{"compound": "tetragonal NbP(001)/rhombohedral MgCN2(01-12) junction", "method": "r²SCAN+rVV10", "smallest cross-interface atomic separation [Å]": 3.04, "interfacial dipole shift [eV]": 0.34}
{"compound": "orthorhombic Cu3Al(100)/cubic BN(111)B junction", "method": "r²SCAN+rVV10", "smallest cross-interface atomic separation [Å]": 1.93, "interfacial dipole shift [eV]": -1.56}